Simulation summary

r²SCAN predicts that orthorhombic ZnV (Cmme, No. 67) (nonmagnetic calculation) has a mass density of 7.10 g/cm^3, a cohesive energy per atom of 3.08 eV per atom and a DOS at E$_{F}$ of 0.843 per eV per atom.

r2SCAN+D4 predicts that BiSbSe3 (P21/c) has a mass density of 6.56 g/cm^3 and an E$_{compound}$ − E$_{competing}$ phases of 45 meV/atom.

r2SCAN+rVV10 gives tetragonal W$_{5}$Sc$_{2}$O$_{2}$ (I4/mmm, No. 139) a mass density of 13.94 g/cm^3, an E$_{compound}$ − E$_{competing}$ phases of 118 meV/atom, a cohesive energy per atom of 7.57 eV per atom and a DOS at E$_{F}$ of 0.28 per eV per atom.

r²SCAN gives trigonal Fe$_{3}$MnO$_{2}$N$_{3}$ (P3m1, No. 156) a mass density of 4.88 g/cm^3 and a cohesive energy per atom of 4.83 eV per atom.

LDA gives Ca2Os3Zn (P63/mmc) a mass density of 11.62 g/cm^3, an E$_{compound}$ − E$_{competing}$ phases of 111 meV/atom and a DOS at E$_{F}$ of 0.84 per eV per atom.

r²SCAN gives trigonal HfBeN$_{2}$ (P3m1, No. 156) a mass density of 8.61 g/cm^3 and a cohesive energy per atom of 6.38 eV per atom.

r²SCAN gives orthorhombic NbKTeO$_{6}$ (Ima2, No. 46) a mass density of 4.33 g/cm^3 and a cohesive energy per atom of 4.99 eV per atom.

r²SCAN predicts that orthorhombic SnCu$_{2}$Hf$_{3}$ (Cmcm, No. 63) (nonmagnetic calculation) has a mass density of 11.31 g/cm^3, a cohesive energy per atom of 5.16 eV per atom and a DOS at E$_{F}$ of 0.533 per eV per atom.